{"formula": "NbAgZn2", "sg": "P4/mmm", "xc": "r2SCAN meta-GGA", "450 nm reflectance [%]": 46, "550 nm reflectance [%]": 48, "633 nm reflectance [%]": 52, "650 nm reflectance [%]": 53}
{"formula": "Sc2Au", "sg": "Pnma", "xc": "r2SCAN meta-GGA", "450 nm reflectance [%]": 45, "550 nm reflectance [%]": 44, "633 nm reflectance [%]": 52, "650 nm reflectance [%]": 53}
{"formula": "Hf2Ni12P7", "sg": "P-6", "xc": "r2SCAN meta-GGA", "450 nm reflectance [%]": 41, "550 nm reflectance [%]": 46, "633 nm reflectance [%]": 47, "650 nm reflectance [%]": 48}
{"formula": "NiRu3As6P2", "sg": "P2/m", "xc": "r2SCAN meta-GGA", "450 nm reflectance [%]": 46, "550 nm reflectance [%]": 46, "633 nm reflectance [%]": 45, "650 nm reflectance [%]": 44}
{"formula": "YZr4Rh5", "sg": "P4/mmm", "xc": "r2SCAN meta-GGA", "450 nm reflectance [%]": 36, "550 nm reflectance [%]": 42, "633 nm reflectance [%]": 49, "650 nm reflectance [%]": 50}
{"formula": "TaWRh6", "sg": "P4/mmm", "xc": "r2SCAN meta-GGA", "450 nm reflectance [%]": 66, "550 nm reflectance [%]": 65, "633 nm reflectance [%]": 63, "650 nm reflectance [%]": 63}
{"formula": "Ba3Zn2Ga3", "sg": "Cmcm", "xc": "r2SCAN meta-GGA", "450 nm reflectance [%]": 52, "550 nm reflectance [%]": 46, "633 nm reflectance [%]": 50, "650 nm reflectance [%]": 49}
{"formula": "La2Pt3Zn", "sg": "Fmmm", "xc": "r2SCAN meta-GGA", "450 nm reflectance [%]": 48, "550 nm reflectance [%]": 46, "633 nm reflectance [%]": 44, "650 nm reflectance [%]": 44}
{"formula": "La2Sc2O5", "sg": "Imma", "xc": "r2SCAN meta-GGA", "450 nm reflectance [%]": 14, "550 nm reflectance [%]": 16, "633 nm reflectance [%]": 18, "650 nm reflectance [%]": 18}
{"formula": "Cu3GeSe2S2", "sg": "Fmm2", "xc": "r2SCAN meta-GGA", "450 nm reflectance [%]": 22, "550 nm reflectance [%]": 24, "633 nm reflectance [%]": 24, "650 nm reflectance [%]": 24}
{"formula": "CaMn7O12", "sg": "Im-3", "xc": "r2SCAN+U", "450 nm reflectance [%]": 15, "550 nm reflectance [%]": 14, "633 nm reflectance [%]": 14, "650 nm reflectance [%]": 15}
{"formula": "SC16 GaAs", "xc": "r2SCAN meta-GGA", "450 nm reflectance [%]": 50, "550 nm reflectance [%]": 47, "633 nm reflectance [%]": 44, "650 nm reflectance [%]": 44}
{"formula": "YPd2", "sg": "P6/mmm", "xc": "r2SCAN meta-GGA", "450 nm reflectance [%]": 55, "550 nm reflectance [%]": 55, "633 nm reflectance [%]": 53, "650 nm reflectance [%]": 52}
{"formula": "TaPdTe5", "sg": "Cmcm", "xc": "r2SCAN+rVV10", "450 nm reflectance [%]": 40, "550 nm reflectance [%]": 46, "633 nm reflectance [%]": 50, "650 nm reflectance [%]": 50}
{"formula": "half-Heusler ScPtBi", "xc": "r2SCAN meta-GGA", "450 nm reflectance [%]": 52, "550 nm reflectance [%]": 49, "633 nm reflectance [%]": 49, "650 nm reflectance [%]": 49}
{"formula": "SrZn2GeSi", "sg": "I4mm", "xc": "r2SCAN meta-GGA", "450 nm reflectance [%]": 56, "550 nm reflectance [%]": 50, "633 nm reflectance [%]": 51, "650 nm reflectance [%]": 51}
{"formula": "NdPd3S4", "sg": "Pm-3n", "xc": "r2SCAN meta-GGA", "450 nm reflectance [%]": 37, "550 nm reflectance [%]": 37, "633 nm reflectance [%]": 44, "650 nm reflectance [%]": 44}
{"formula": "Sc2MoRu3", "sg": "Cmmm", "xc": "r2SCAN meta-GGA", "450 nm reflectance [%]": 57, "550 nm reflectance [%]": 61, "633 nm reflectance [%]": 61, "650 nm reflectance [%]": 61}
{"formula": "La2RhAl3", "sg": "P63/mmc", "xc": "r2SCAN meta-GGA", "450 nm reflectance [%]": 57, "550 nm reflectance [%]": 57, "633 nm reflectance [%]": 57, "650 nm reflectance [%]": 57}
{"formula": "SrAu4Al8Si", "sg": "P4mm", "xc": "r2SCAN meta-GGA", "450 nm reflectance [%]": 48, "550 nm reflectance [%]": 32, "633 nm reflectance [%]": 37, "650 nm reflectance [%]": 42}
{"formula": "Pt2ZnGa", "sg": "P4/mmm", "xc": "r2SCAN meta-GGA", "450 nm reflectance [%]": 45, "550 nm reflectance [%]": 45, "633 nm reflectance [%]": 55, "650 nm reflectance [%]": 56}
{"formula": "Ti3Te4Se2", "sg": "P3m1", "xc": "r2SCAN+rVV10", "450 nm reflectance [%]": 32, "550 nm reflectance [%]": 36, "633 nm reflectance [%]": 34, "650 nm reflectance [%]": 36}
{"formula": "La2RhSi2", "sg": "C2/m", "xc": "r2SCAN meta-GGA", "450 nm reflectance [%]": 45, "550 nm reflectance [%]": 44, "633 nm reflectance [%]": 50, "650 nm reflectance [%]": 50}
{"formula": "Ag7Ga", "sg": "Fm-3m", "xc": "r2SCAN meta-GGA", "450 nm reflectance [%]": 81, "550 nm reflectance [%]": 83, "633 nm reflectance [%]": 85, "650 nm reflectance [%]": 85}